At the r2SCAN meta-GGA level, Hf4Cd4InB6 [P3m1] shows a ΔEf of -0.6 eV atom⁻¹. At the the study of adsorption in HSE06 (starting from r²SCAN+rVV10's structures) level, the (110) surface of SiSe2 [I-42d] (slab: large) shows an energy of adsorption of CO from the Heyd–Scuseria–Ernzerhof (HSE06) functional of -0.22 eV.